{"compound": "HfZr2N3", "space_group": "Immm, #71", "method": "PBEsol", "lattice constant a [Å]": 3.205, "lattice constant b [Å]": 4.530, "lattice constant c [Å]": 9.627, "density [g/cm³]": 9.575, "mean distance to the nearest neighbour [Å]": 2.248, "shortest distance between two atoms [Å]": 2.230}
{"compound": "Ge2Sc2Te5", "space_group": "P-3m1, #164", "method": "LDA", "computed widest gap near the Fermi level [eV]": 0.624, "computed gap between filled and empty levels [eV]": 0.624}
{"compound": "HfZrSeS5", "space_group": "Pm, #6", "method": "PBE+D3(BJ)", "volume [Å³ per atom]": 21}
{"compound": "WC-type TaN(11-20) surface", "system": "10.2 Å thin film", "method": "PBEsol", "mean distance to the nearest neighbour [Å]": 2.156, "distance between the film's outermost nuclei [Å]": 8.604, "shortest distance between two atoms [Å]": 2.052}
{"compound": "ordered CoGe0.5Si0.5(001) surface", "space_group": "P21, #4", "system": "13.5 Å thin film", "method": "PBEsol", "work function [eV]": 4.6}
{"compound": "Al2Ga2AsPSb2", "space_group": "Pm, #6", "system": "neutral Sb vacancy (VSb) (site 2 of 2), 32 atoms per supercell", "method": "PBEsol", "remark": "doubtful", "net spin moment of the cell [μB]": 0.121, "largest spin moment on one atom [μB]": 0.022}
{"compound": "B2 HfCo(110) surface", "system": "13.2 Å thin film", "method": "PBEsol", "remark": "not the ground state; doubtful", "density of states within about 0.2 eV of the Fermi level [states/eV per atom]": 0.800, "spin polarisation near the Fermi level [%]": 4.63, "largest spin moment on one atom [μB]": 0.653}
{"compound": "Ta4SiC3", "space_group": "Pm-3m, #221", "method": "PET-OMat-S (machine-learned potential)", "volume [Å³ per atom]": 13}